DFT results

## EuCuSF in P4/nmm, +2% uniaxial strain along [001]
PET-OMat-S (machine-learned potential) results
E_strain: 1.412 meV per atom
uniaxial stress σ (positive in tension): 1.395 GPa